Calculations on PtS2SnTe2 [P-1, triclinic] with r²SCAN+rVV10 yield a photon energy at which the absorption coefficient reaches 10 μm⁻¹ of 1.227 eV, a reflectivity at 589 nm of 44.75 %, an optical constant n at 589 nm of 3.832, an extinction coefficient at 589 nm of 2.097, an optical constant n at 193 nm of 1.622 and an extinction coefficient at 193 nm of 2.110. As measured, bulk RhSn2 (C16, I4/mcm) has a band gap of 0 eV (a metal, no gap). Calculations on the (101) surface of RhSn2 [I4/mcm] (4.2 Å film) with HISS yield a calculated Eg of 0.00 eV. Calculations on a (110) slab of HfPd2Sr [P4/mmm, tetragonal] (film thickness 9.6 Å) with DFT-PBEsol yield a density of states within about 0.2 eV of the Fermi energy of 0.693 states/eV per atom. With DFT-r2SCAN, we obtain for W on the Ga site (W_Ga) in L12 Fe3Ga (site fraction 1/8) a substitution energy E_sub of 2.44 eV. Calculations on a (100) slab of Ag2CaSe4Si [I222, orthorhombic] (film thickness 14.1 Å) with DFT-PBEsol (remark: doubtful: the cells may differ in a second way, such as a distortion that only some of them made, so their differences needn't come from the stated change) yield a surface formation energy of 0.21 J m⁻². With DFT-HSE06, we obtain for AsCa3P2S3Y3 [Cm, monoclinic] a formation enthalpy of -2.00 eV per atom. Calculations on S substituting for F (next to 1 Zn) in Fr2ZnF4 [I4/mmm] (1 in 20) with GAM (remark: doubtful: it includes the strain energy of another functional's geometry) yield a substitution energy E_sub of 5.36 eV. With DFT-PBEsol, we obtain for CoO6Sr2V [Fm-3m, cubic] a formation enthalpy of -2.44 eV per atom. Calculations on AgCu3S8Sb4 [Pm, monoclinic] with DFT-r2SCAN yield a formation enthalpy of -0.31 eV per atom. With mBEEF, we obtain for Sb on the Bi site (Sb_Bi) in BiPt2Te3 [P-3m1, trigonal] (site fraction 1/6) a density of states within about 0.4 eV of the Fermi energy of 0.405 states/eV per atom. Calculations on Ag substituting for Cu (site 2 of 2) in Cu3VS2Te2 [Cmm2] (1 in 12) with TM (remark: doubtful: it includes the strain energy of another functional's geometry) yield a substitution energy E_sub of 0.45 eV. With DFT-r2SCAN, we obtain for Cs2GePbSnTe4 [Cm, monoclinic] an energy of mixing ΔE_mix (reference states: Cs2PbSn2Te4 and Cs2PbGe2Te4, both in space group C2/m) of -3.498 meV per atom.